Simulation summary

Σ13(320) GB in Cu by r2SCAN (our DFT code, on a learned potential's structure) → specific resistance 0.1254 fΩ m²
Σ3 (112) twin boundary in molybdenum with sulfur replacing the host atoms at one spacious site and one crowded site per 2 boundary unit cells by LDA (SIESTA, on a learned potential's structure, single-ζ) → specific resistance 1.030 fΩ m²
(11-21) GB in Ru by LDA (SIESTA, unrelaxed, basis: double-ζ polarised) → specific resistance 0.3852 fΩ m²
a Σ5(310) grain boundary in Mo by LDA (CP2K, on a learned potential's structure) → specific resistance 0.6542 fΩ m²
Cu Σ5(310) grain boundary with C at interstitial site 1 by r2SCAN (our DFT code, on a learned potential's structure) → specific resistance 0.6202 fΩ m²